Computed values

| Formula | Symmetry | Case | Method | Remark | Result |
|---|---|---|---|---|---|
| Cu | Fm-3m | W-B pair (W on Cu's site and interstitial B), 108-site supercell, 2.28 Å apart, sharing 3 host neighbours, B beside 6 Cu | r2SCAN | not checked against measurements; the lone B has another site of nearly the same energy | binding energy (positive for attraction) 0.515 eV |
| Fe adatom on substrate-free graphene with a 5/7-ring tilt grain boundary of misorientation 21.8° | - | - | r²SCAN+rVV10 | this method missed its lab check | binding strength at the deepest site, measured from the isolated atom (positive if bound) 1.16 eV; transition-state energy relative to the isolated atom, for passage through the sheet 2.96 eV; most favorable site energy measured from bulk iron 3.73 eV; E_f of the penetration transition state (μ_Fe = bulk Fe) 7.85 eV; energy of the lowest-energy site referenced to the adatom on the pristine sheet -0.50 eV; transition-state energy for passing through the sheet, relative to an adatom on the pristine sheet 3.63 eV |